At the DFT-PBEsol level, CrMo5N8W2 in Pm (-1% uniaxial strain along [010]) shows a calculated band gap of 0.0 eV.
At the hybrid DFT (HSE06) level, AsBi5Se3Te3 in P3m1 (+3% biaxial strain in the (0001) plane) (remark: doubtful: the k-points may have missed a band edge, or a crossing of bands) shows a calculated band gap of 0.3 eV.
According to optB86b-vdW, AlGa in Cmmm has a calculated band gap of 0.0 eV.
At the DFT-PBEsol level, AgCuSe in Cmcm (at 5 GPa) shows a calculated band gap of 0.0 eV.
According to rev-vdW-DF2, Ge2Se3Sn2Te in Pm (+1.5% biaxial strain in the (001) plane, other dimensions held) has a calculated band gap of 0.6 eV.
At the DFT-PBE level, C2SiTi in Cm (at 3 GPa) shows a calculated band gap of 1.0 eV.
According to DFT (r2SCAN), GeSiTi2 in C2/m (+2.4% biaxial strain in the (001) plane) has a calculated band gap of 0.0 eV.
According to rSCAN, Li2NiZrS4 in P2/m (remark: doubtful: so small a gap may close between the k-points) has a calculated band gap of 0.1 eV.
At the DFT-PBEsol level, Ge2MgO7Sr2 in P-42_1m (+1% uniaxial strain along [001]) shows a calculated band gap of 3.6 eV.
At the BLYP level, rock-salt ClLi (+2% uniaxial strain along [111], other dimensions held) shows a calculated band gap of 6.0 eV. Measurements on unstrained ClLi (NaCl structure, Fm-3m) find a band gap of 9.5 eV (approximate value).
According to HSEsol, Sb4SeTe5 in Cm (at 2 GPa) has a calculated band gap of 0.2 eV.
At the DFT (LDA) level, In7As2Sb5 in R3m shows a calculated band gap of 0.0 eV.